rhombohedral ZrSHCl in R3m, no. 160 (+1.2% strain applied along the [1-100] axis) was studied in DD-r²SCANH, where its calculated minimum direct energy gap equals 3.399 eV.